First-principles data

Compound & Case & Theory & Result \\
\hline
second transition state in the aqueous oxidation of the Ge-Ge bond of Ge(GeH3)(OH)2-GeH3 (a cluster model of germanium) by peracetic acid & 3 further explicit waters, etchant at 1 mol/L, multistep oxidation; at this point: 2 Ge-O bonds form, Ge-Ge breaks and O-O breaks & B3LYP-D4/C-PCM & Ge-Ge distance (bond to the leaving group) 2.574 Å; magnitude of the imaginary frequency 490 cm-1; Ge-O distance (forming bond) 3.230 Å; angle between the forming bond and the bond to the leaving group 90 degrees \\
first transition state in the aqueous oxidation of the Ge-Ge bond of Ge(OH)3-GeH3 (a cluster model of germanium) by H2O2 with F⁻ & 3 further explicit waters, etchant at 1 mol/L, its parts already together, multistep oxidation; at this point: Ge-O forms and H transfer & B3LYP-D4/C-PCM & Ge-Ge distance (bond to the leaving group) 2.431 Å; magnitude of the imaginary frequency 76 cm-1; Ge-O distance (forming bond) 2.361 Å; angle between the forming bond and the bond to the leaving group 80 degrees \\
second transition state in the aqueous cleavage of the Ge-Ge bond of Ge(OH)-Ge at a corner of a ten-atom cage cut from germanium and capped with H, as on a (111) face (a cluster model of germanium) by OH⁻ & 3 further explicit waters, etchant at 1 mol/L, direct path with no adduct; at this point: H transfer & B3LYP-D4/C-PCM & Ge-Ge distance (bond to the leaving group) 4.142 Å; magnitude of the imaginary frequency 1332 cm-1 \\